Li3VSe4 [P-43m] | PET-OMat-S (machine-learned potential) (remark: without LO-TO splitting) | highest zone-center phonon frequency 411 cm⁻¹
trigonal HfSeTe [P3m1], +3.6% uniaxial strain along [11-20], other dimensions held | mBEEF | density of states within about 0.2 eV of the Fermi level 0.163 states/eV per atom
NaAgTiF6 [P312] | BEEF-vdW | lowest optical phonon at the zone centre (negative if imaginary) -35.21 cm⁻¹
trigonal ZrVI$_{6}$ [P-31m], at 2 GPa | HSE06+D3(BJ) (remark: not the ground state) | volume 32.0 Å³ per atom
rhombohedral AgSn$_{2}$Sb [R3m] | BEEF-vdW | density of states within about 0.2 eV of the Fermi level 0.494 states/eV per atom | mean Fermi velocity 8.319 10⁵ m/s
tetragonal VPd$_{3}$Cu$_{2}$ [P4/mmm] | GGA-PBEsol | formation energy -0.17 eV per atom
tetragonal LuNiSiN [P4/nmm] | SevenNet-l3i5 (machine-learned potential) | lowest optical phonon at the zone centre (negative if imaginary) 71.10 cm⁻¹
SnAs2Se2Te2 [R3m] | r2SCAN+rVV10 | lowest optical phonon at the zone centre (negative if imaginary) -64.96 cm⁻¹